{"compound": "delafossite CuYO2", "space_group": "No. 166", "system": "+4.5% [11-20]/[1-100] shear strain", "method": "r2SCAN", "lowest optical phonon at the zone centre (negative if imaginary) [cm⁻¹]": 122.2}
{"compound": "ordered HgS0.25Se0.5Te0.25", "space_group": "No. 115", "method": "PBEsol+U+SOC", "lowest optical phonon at the zone centre (negative if imaginary) [cm⁻¹]": 15.98}
{"compound": "Ni5Ta", "space_group": "No. 65", "system": "(001) biaxial strain, ε = -0.75%", "method": "PBEsol", "lowest optical phonon at the zone centre (negative if imaginary) [cm⁻¹]": 152.0}
{"compound": "ordered Zr0.75Ti0.25S2", "space_group": "No. 166", "method": "PET-OMAD-S+D3(BJ) (machine-learned potential)", "lowest optical phonon at the zone centre (negative if imaginary) [cm⁻¹]": 61.76}
{"compound": "Zr3VP4", "space_group": "P3m1", "method": "PET-OMat-S (machine-learned potential)", "lowest optical phonon at the zone centre (negative if imaginary) [cm⁻¹]": 108.7}
{"compound": "α-YC2", "method": "PET-OMAD-S (machine-learned potential)", "lowest optical phonon at the zone centre (negative if imaginary) [cm⁻¹]": 313.7}
{"compound": "Pd2LaGeSi", "space_group": "No. 107", "system": "using the LaCu2GeSi cell parameters", "method": "HSE06", "lowest optical phonon at the zone centre (negative if imaginary) [cm⁻¹]": 109.1}
{"compound": "Ga5PAs3Sb", "space_group": "R3m", "method": "PET-OMat-S (machine-learned potential)", "lowest optical phonon at the zone centre (negative if imaginary) [cm⁻¹]": 38.95}
{"compound": "CoTe5", "space_group": "No. 10", "system": "under an applied pressure of 3 GPa", "method": "LDA", "lowest optical phonon at the zone centre (negative if imaginary) [cm⁻¹]": -53.77}
{"compound": "Mo3Ti", "space_group": "No. 71", "method": "HSE06", "lowest optical phonon at the zone centre (negative if imaginary) [cm⁻¹]": 186.4}
{"compound": "PtPd2", "space_group": "P-3m1", "system": "+2% biaxial strain in the (0001) plane", "method": "r2SCAN", "lowest optical phonon at the zone centre (negative if imaginary) [cm⁻¹]": 82.69}
{"compound": "CdSrBaTeO6", "space_group": "No. 8", "method": "r2SCAN", "lowest optical phonon at the zone centre (negative if imaginary) [cm⁻¹]": 39.04, "mean electronic relative permittivity": 3.996, "long-wavelength refractive index (mean over directions)": 1.999}
{"compound": "Rh2PtCuAl4", "space_group": "R-3m", "method": "HISS", "lowest optical phonon at the zone centre (negative if imaginary) [cm⁻¹]": 80.62}
{"compound": "ordered W0.5Mo0.5S1.75Se0.25", "space_group": "No. 156", "system": "(0001) biaxial strain, ε = -0.75%", "method": "GFN1-xTB (tight binding)", "remark": "doubtful: it relaxed to a cell whose proportions differ from the given one's by over 8%", "lowest optical phonon at the zone centre (negative if imaginary) [cm⁻¹]": 14.55}
{"compound": "rock-salt TiN", "space_group": "Fm-3m", "system": "-1% biaxial strain in the (111) plane", "method": "PBEsol", "lowest optical phonon at the zone centre (negative if imaginary) [cm⁻¹]": 545.3}
{"compound": "beta-Ga2O3", "system": "+2% biaxial (001) strain at constant perpendicular cell length", "method": "PBEsol", "lowest optical phonon at the zone centre (negative if imaginary) [cm⁻¹]": 105.0, "mean electronic relative permittivity": 4.281, "long-wavelength refractive index (mean over directions)": 2.069, "experiment": "unstrained Ga2O3 (C2/m): refractive index 1.84 (single crystal, at 980 nm, lower of two values); unstrained Ga2O3 (β, C2/m): electronic permittivity 3.6"}